compound & system & method & remark & result \\
\hline
amorphous oxide with a metal composition of In:Ga:Zn = 1:1:2 & Ga atom (neighbours O at 1.82, 1.85 and 1.86 Å; H at 1.65 Å; nearest metal Ga at 3.01 Å; 1.65 Å from the defect) at an O vacancy holding one H (charge +1; as H on metal; the missing O was bonded to 1 Ga and 2 Zn; nearest metals Ga at 1.9 Å, Zn at 1.9 Å, Zn at 2.5 Å, Ga at 3.3 Å and Zn at 3.4 Å) & LAK ΔSCF on r2SCAN geometries & not checked against measurements; a learned potential made the glass; without the cell's charged background, about 0.2 eV higher per unit of positive charge & Ga 2p core-level binding energy shift relative to the Ga average in the defect-free film 0.37 eV \\
amorphous Ga-Zn oxide (Ga:Zn = 1:1) & Ga atom (with a share of the trapped electrons; neighbours O at 1.88 and 1.92 Å; H at 1.69 Å; nearest metal Ga at 2.47 Å; 1.09 Å from the defect) at an O vacancy holding one H (charge -1; as H on metal; the missing O was bonded to 2 Ga and 2 Zn; nearest metals Ga at 1.1 Å, Ga at 1.7 Å, Zn at 2.3 Å, Zn at 2.4 Å and Zn at 3.5 Å) & LAK ΔSCF on r2SCAN geometries & not checked against measurements; a learned potential made the glass; metals trap two of the electrons; without the cell's charged background, about 0.2 eV higher per unit of positive charge & Ga 2p core-level binding energy shift relative to the Ga average in the defect-free film -0.27 eV \\
amorphous oxide with a metal composition of In:Ga:Zn = 1:3:6 & Ga atom (neighbours O at 1.86, 1.88, 1.93 and 2.17 Å; H at 1.63 Å; nearest metal Zn at 2.89 Å; 1.63 Å from the defect) at an O vacancy holding one H (charge -1; as H on metal; the missing O was bonded to 1 In, 1 Ga and 2 Zn; nearest metals Zn at 1.6 Å, Zn at 1.8 Å, Ga at 2.2 Å, In at 2.3 Å and Zn at 2.6 Å) & r2SCAN ΔSCF & not checked against measurements; a learned potential made the glass; it may ionize in a larger cell; metals trap two of the electrons, and in HSE06 such forms are almost never as stable as charge +1; without the cell's charged background, about 0.2 eV higher per unit of positive charge & Ga 2p core-level binding energy shift relative to the Ga average in the defect-free film -0.32 eV \\
amorphous GaZnO_x (Ga/Zn = 1/5) & Ga atom (neighbours O at 1.83, 1.84, 1.89 and 1.90 Å; nearest metal Zn at 2.78 Å; 2.92 Å from the defect) at an O vacancy (charge +2; the missing O was bonded to 1 Ga and 2 Zn; nearest metals Zn at 1.8 Å, Zn at 1.8 Å, Ga at 2.9 Å, Zn at 3.1 Å and Zn at 3.5 Å) & r2SCAN ΔSCF & not checked against measurements; a learned potential made the glass; without the cell's charged background, about 0.2 eV higher per unit of positive charge & Ga 2p core-level binding energy shift relative to the Ga average in the defect-free film 0.58 eV \\
Al$_{0.25}$Ga$_{0.75}$N/GaN(0001) with the Al$_{0.25}$Ga$_{0.75}$N coherently strained to the substrate & Ga atom (bonded to 1 H at 1.83 Å and 4 N at 1.97 to 2.02 Å; bonded to the added H; 3.5 Å into the GaN from the interface at the Ga face (0001) of GaN) at interstitial H (charge -1; 2.9 Å into the GaN from the interface at the Ga face (0001) of GaN) in a stack & PBEsol ΔSCF on HSE06 geometries & atoms' shifts narrowly missed their lab check; one small model of the interface; the alloy is an ordered stand-in & Ga 2p chemical shift relative to the same atom in the absence of the defect -0.67 eV; Ga 2p core-level shift in the initial-state approximation, with respect to the same atom in the absence of the defect -0.65 eV; final-state contribution to the Ga 2p core-level shift relative to the same atom without the defect -0.02 eV \\
amorphous Ga-Zn oxide (Ga:Zn = 2:1) & Ga atom (with a share of the trapped electrons; neighbours O at 1.89, 1.91 and 1.95 Å; nearest metal Ga at 2.47 Å; 4.14 Å from the defect) at interstitial H (charge -1; as a hydroxyl; nearest metals Ga at 2.5 Å, Ga at 2.7 Å, Ga at 3.1 Å, Ga at 3.3 Å and Ga at 3.3 Å) & r2SCAN ΔSCF & not checked against measurements; a learned potential made the glass; metals trap two of the electrons; includes a lasting rearrangement of the glass; without the cell's charged background, about 0.2 eV higher per unit of positive charge & Ga 2p core-level binding energy shift relative to the Ga average in the defect-free film -0.03 eV \\
amorphous InGaO_x (In/Ga = 1/1) & Ga atom (neighbours O at 1.82, 1.84 and 1.89 Å; H at 1.58 Å; nearest metal Ga at 2.98 Å; 1.58 Å from the defect) at an O vacancy holding two H (charge +2; as one H on metal and a hydroxyl; the missing O was bonded to 2 In and 1 Ga; nearest metals Ga at 1.8 Å, In at 2.3 Å, In at 2.9 Å, In at 3.7 Å and Ga at 3.7 Å) & r2SCAN ΔSCF & not checked against measurements; a learned potential made the glass; without the cell's charged background, about 0.2 eV higher per unit of positive charge & Ga 2p core-level binding energy shift relative to the Ga average in the defect-free film 0.14 eV \\
amorphous oxide with a metal composition of In:Ga:Zn = 1:4:1 & Ga atom (with a share of the trapped electrons; neighbours O at 1.84, 1.92 and 2.01 Å; nearest metal In at 2.61 Å; 2.63 Å from the defect) at interstitial H (charge -1; as a hydroxyl; nearest metals Ga at 2.5 Å, Ga at 2.6 Å, In at 2.8 Å, Ga at 2.8 Å and Ga at 3.6 Å) & r2SCAN ΔSCF & not checked against measurements; a learned potential made the glass; metals trap two of the electrons, and in HSE06 such forms are almost never as stable as charge +1; without the cell's charged background, about 0.2 eV higher per unit of positive charge & Ga 2p core-level binding energy shift relative to the Ga average in the defect-free film -0.67 eV \\
all-amorphous Al$_{2}$O$_{3}$-on-In$_{3}$GaZn$_{2}$O$_{8}$ stack & Ga atom (bonded to 3 O at 1.83 to 1.90 Å and 1 N at 1.91 Å; bonded to the added N; 0.4 Å into the amorphous In3GaZn2O8 from the interface) at an O vacancy with added NH (charge 0; 1.1 Å into the amorphous In3GaZn2O8 from the interface) in a stack & PBEsol ΔSCF on HSE06 geometries & atoms' shifts narrowly missed their lab check; one small model of the interface & Ga 2p BE shift (reference: mean peak position inside the amorphous In$_{3}$GaZn$_{2}$O$_{8}$, defect absent) -0.24 eV; Ga 2p binding energy shift due to initial-state effects, relative to the line averaged over the interior of the amorphous In$_{3}$GaZn$_{2}$O$_{8}$ before the defect is introduced -0.29 eV; Ga 2p final-state shift, referenced to the mean peak position in the interior of the pristine amorphous In$_{3}$GaZn$_{2}$O$_{8}$ 0.05 eV \\
Al$_{2}$O$_{3}$ layer on the (0001) surface of GaN & Ga atom (bonded to 2 O at 1.90 to 2.04 Å and 2 N at 1.92 to 1.93 Å; bonded to the added O; 0.8 Å into the GaN from the interface at the Ga face (0001) of GaN) at an N vacancy with added O (charge +1; 1.5 Å into the GaN from the interface at the Ga face (0001) of GaN) in a stack & PBEsol ΔSCF on HSE06 geometries & atoms' shifts narrowly missed their lab check; one small model of the interface; the glass has partly ordered & Ga 2p XPS chemical shift relative to the average binding energy inside defect-free GaN 1.22 eV; initial-state component of the Ga 2p binding-energy shift, referenced to the average peak position inside the pristine GaN 0.89 eV; final-state contribution to the Ga 2p binding-energy shift relative to the mean line inside defect-free GaN 0.33 eV \\
amorphous oxide with a metal composition of In:Ga:Zn = 3:2:1 & Ga atom (with a share of the trapped electrons; neighbours O at 1.88, 1.91 and 1.94 Å; nearest metal Ga at 2.38 Å; 1.73 Å from the defect) at an O vacancy holding one H (charge -1; as H on metal; the missing O was bonded to 2 In and 2 Ga; nearest metals Ga at 1.6 Å, Ga at 1.7 Å, In at 2.5 Å, In at 2.9 Å and In at 3.5 Å) & r2SCAN ΔSCF & not checked against measurements; a learned potential made the glass; metals trap two of the electrons, and in HSE06 such forms are almost never as stable as charge +1; includes a lasting rearrangement of the glass; without the cell's charged background, about 0.2 eV higher per unit of positive charge & Ga 2p core-level binding energy shift relative to the Ga average in the defect-free film -0.31 eV \\
amorphous Ga-Zn oxide (Ga:Zn = 1:2) & metal with a share of the trapped electrons at an O vacancy (charge 0) & HSE06 ΔSCF on r2SCAN geometries & not checked against measurements; a learned potential made the glass; some sites include a lasting rearrangement of the glass & mean Ga 2p core-level binding-energy shift over 27 Ga sites (relative to the Ga mean in the defect-free film) -0.39 eV; minimum Ga 2p core-level binding-energy shift over 27 Ga sites (relative to the Ga mean in the defect-free film) -1.18 eV; highest gallium 2p binding-energy shift among the 27 sites occupied by gallium, with that element's mean in the defect-free film taken as zero 0.05 eV; dispersion (1 s.d.) of gallium 2p core-level shifts among the 27 such sites occupied by gallium 0.31 eV; avg. ΔBE(Ga 2p) (24 sites bonded to 3 O, vs. mean Ga BE of the defect-free film) -0.43 eV; avg. ΔBE(Ga 2p) (3 sites bonded to 4 O, vs. mean Ga BE of the defect-free film) -0.05 eV \\
corundum (Al$_{2}$O$_{3}$) & gallium–yttrium defect pair ($\mathrm{Ga_{Al}}$–$\mathrm{Y_{Al}}$), charge -2, atom: Ga with 6 O at 2.00 to 2.57 Å, part of the defect & HSE06 ΔSCF on r2SCAN geometries & such values missed their lab check, which had only other elements & Ga 2p core-level binding energy shift relative to substitutional Ga on the Al site in charge state 0 -3.00 eV \\
amorphous oxide with a metal composition of In:Ga:Zn = 2:3:1 & Ga atom (neighbours O at 1.88, 1.92 and 1.95 Å; H at 1.51 Å; nearest metal Ga at 3.05 Å; 1.51 Å from the defect) at an O vacancy holding one H (charge -1; as H on metal; the missing O was bonded to 2 In and 2 Ga; nearest metals In at 1.6 Å, In at 2.1 Å, Ga at 2.2 Å, Ga at 2.3 Å and Zn at 3.4 Å) & r2SCAN ΔSCF & not checked against measurements; a learned potential made the glass; metals trap two of the electrons, and in HSE06 such forms are almost never as stable as charge +1; without the cell's charged background, about 0.2 eV higher per unit of positive charge & Ga 2p core-level binding energy shift relative to the Ga average in the defect-free film 0.14 eV \\
amorphous GaZnO_x (Ga/Zn = 5/1) & Ga atom (with a share of the trapped electrons; neighbours O at 1.85, 1.89 and 1.92 Å; nearest metal Ga at 2.49 Å; 1.52 Å from the defect) at an O vacancy (charge 0; the missing O was bonded to 3 Ga; nearest metals Ga at 1.5 Å, Ga at 1.5 Å, Ga at 2.0 Å, Ga at 3.2 Å and Zn at 3.3 Å) & HSE06 ΔSCF on r2SCAN geometries & not checked against measurements; a learned potential made the glass & Ga 2p core-level binding energy shift relative to the Ga average in the defect-free film -0.77 eV \\
all-amorphous Al$_{2}$O$_{3}$-on-InGaZnO$_{4}$ stack & Ga atom (bonded to 3 O at 1.80 to 1.82 Å and 1 S at 2.25 Å; bonded to the added S; 1.0 Å into the amorphous InGaZnO4 from the interface) at an O vacancy with added S (charge 0; 1.6 Å into the amorphous InGaZnO4 from the interface) in a stack & r2SCAN ΔSCF on HSE06 geometries & atoms' shifts narrowly missed their lab check; one small model of the interface & Ga 2p chemical shift relative to the same atom in the absence of the defect 0.41 eV \\
Al$_{2}$O$_{3}$ layer on the (110) surface of In$_{0.5}$Ga$_{0.5}$As & Ga atom (bonded to 3 As at 2.40 to 2.42 Å; 2.6 Å from the defect's centre; 1.4 Å into the In0.5Ga0.5As from the interface) at an As dangling bond (backed by two Ga and one In) with added F (charge 0; 0.9 Å into the In0.5Ga0.5As from the interface) in a stack & HSE06 ΔSCF & atoms' shifts narrowly missed their lab check; one small model of the interface; the alloy is an ordered stand-in & Ga 2p XPS chemical shift relative to the average binding energy inside defect-free In$_{0.5}$Ga$_{0.5}$As 0.61 eV \\
all-amorphous Al$_{2}$O$_{3}$-on-InGa$_{3}$Zn$_{2}$O$_{8}$ stack & Ga atom (bonded to 4 O at 1.80 to 1.87 Å; 2.0 Å from the defect's centre; 5.2 Å into the amorphous InGa3Zn2O8 from the interface) at an O vacancy (charge +2; 6.5 Å into the amorphous InGa3Zn2O8 from the interface) in a stack & r2SCAN ΔSCF on HSE06 geometries & atoms' shifts narrowly missed their lab check; one small model of the interface; includes a wider rearrangement of the stack; atoms move off their sites & Ga 2p chemical shift relative to the same atom in the absence of the defect 1.06 eV \\
all-amorphous HfO$_{2}$-on-InGaZnO$_{4}$ stack & Ga atom (bonded to 4 O at 1.82 to 1.88 Å; 2.7 Å from the defect's centre; 5.8 Å into the amorphous InGaZnO4 from the other interface) at an O vacancy (charge +2; 6.5 Å into the amorphous InGaZnO4 from the interface) in a stack & r2SCAN ΔSCF on HSE06 geometries & atoms' shifts narrowly missed their lab check; one small model of the interface & Ga 2p BE shift (reference: mean peak position inside the amorphous InGaZnO$_{4}$, defect absent) 0.78 eV \\
4H-SiC & gallium–titanium defect pair ($\mathrm{Ga_{Si}}$–$\mathrm{Ti_{Si}}$), 4H polytype, charge -1, on the Si site with 4 C at 1.89 to 1.90 Å and the Si site with 4 C at 1.88 to 1.89 Å, atom: Ga with 4 C at 2.00 to 2.01 Å, part of the defect & r2SCAN ΔSCF & such values missed their lab check, which had only other elements & Ga 2p core-level binding energy shift relative to substitutional Ga on the Si site in charge state -1 0.09 eV; initial-state component of the Ga 2p XPS chemical shift, referenced to gallium substituting for silicon in the -1 charge state 0.12 eV; final-state contribution to the Ga 2p core-level shift relative to Ga on the Si site in charge state -1 -0.03 eV \\